DFT results

| crystal | symmetry | system | method | remark | result |
|---|---|---|---|---|---|
| clean W(110) | - | surface W atom (bonded to 10 W, and to O and N of the adsorbate; 0.1 Å above the adsorbate-free surface's top heavy atom) beside reacted N2O (split into N2 (on W) and O (on W)), θ = 0.88 nm⁻² | r2SCAN on r2SCAN+rVV10 geometries | other products may be lower | ground-state Bader charge of W 0.66 e; Bader charge on core-ionised W, counting the hole's positive charge 0.12 e |
| Ti3SiC2 | P63/mmc | interstitial W | r2SCAN | - | W Bader charge -0.78 e; magnetic moment on the W atom 0.0 μ_B; V_rel 15.6 Å3; minimum W-Si distance 2.37 Å; minimum W-Ti distance 2.56 Å |
| metal-insulator-metal stack (monoclinic HfO₂(010), W(110) electrodes, O excess of 5.6 atoms/nm²) | - | W atom (bonded to 2 O at 2.18 to 2.35 Å and 7 W at 2.59 to 3.15 Å; 2.7 Å from the defect's centre; in the electrode's outer plane) at a W vacancy (in the electrode's outer plane) in a stack | r2SCAN | one small model of the interface | ground-state Bader charge of W 0.45 e |